First-principles data

r²SCAN gives eta6-Sn<sub>4</sub>Cu<sub>5</sub> (C2) a density of states at the Fermi level of 0.32 per eV per atom.
r²SCAN gives Ga<sub>4</sub>RuNiY<sub>2</sub> (Amm2) a bulk modulus of 99 GPa.